| Compound | Case | Method | Remark | Total energy (enthalpy) minus that of the AbC AcB stacking [meV per unit cell] | van der Waals gap (distance between facing atomic planes) [Å] |
|---|---|---|---|---|---|
| 180°-twisted PtS2 bilayer with AbC CbA stacking | out-of-plane pressure of 4 GPa, stacking labeled bottom to top, anions in uppercase | optB86b-vdW | not checked against measurements; sensitive to the choice of valence shells | 324.27 | 3.232 |